Simulation summary

Q: What does ωB97X-D3(BJ) give for gaseous CoCp(CO)(NMe3) (name: carbonyl(cyclopentadienyl)(trimethylamine)cobalt) (remark: a ground state's spin is unsure)?
A: The Hirshfeld spin population on the carbonyl ligand is -0.08 and the NMe3 Hirshfeld spin population is 0.06.